{"formula": "Y2O3 in non-crystalline form", "case": "reaction Y-O + HCl → Y-Cl + H-O of one molecule with one Y-O bond, at one 2.19 Å bond picked for a low transition state, with the attacked Y bonded to 6 O, and the leaving O to 3 Y at angles of 113° and 124° to the bond, in the product", "xc": "r²SCAN+rVV10", "remark": "a learned potential made the glass; other bonds change too; the molecule falls apart with no barrier; the attacked bond doesn't fully break", "net atomic charge on the attacked Y (Bader) [e]": 2.20, "net Bader charge on the departing O [e]": -1.39, "Bader effective charge of the Cl atom originating from the molecule [e]": -0.80, "net atomic charge of the transferred H from Bader analysis [e]": 0.60}